Computed values

| Compound | Space group | Case | Theory | Result |
|---|---|---|---|---|
| MnVO4 | Imma | start: r²SCAN | DFT (r²SCAN) | energy gap E_g of the r²SCAN calculation used as input to G₀W₀ 1.14 eV |
| defect chalcopyrite ZnAl2Te4 | - | - | r²SCAN+rVV10 | cell volume per atom 30.4 Å³/atom |
| orthorhombic K2SiAs2 | Ibam | - | DFT-r2SCAN | bulk elastic modulus 24 GPa |
| RhAl2 | Fd-3m | (111) surface | DFT-r2SCAN | work function 3.77 eV |
| half-Heusler MnCoSb | - | - | DFT-r2SCAN | relative energy of the ZrBeSi-type structure 164 meV atom⁻¹ |
| triclinic C2H6TeSBr4 | P-1 | - | r²SCAN+rVV10 | crystal density 3.30 g/cm3; decomposition energy (negative if stable) 2 meV atom⁻¹; cohesive energy 3.20 eV per atom |
| tetradymite-type Sb2Te2Se | R-3m | - | r²SCAN+rVV10 | formation energy per atom -0.20 eV per atom |
| calcite-type FeBO3 | R-3c | - | DFT-r2SCAN | formation energy per atom -2.12 eV per atom |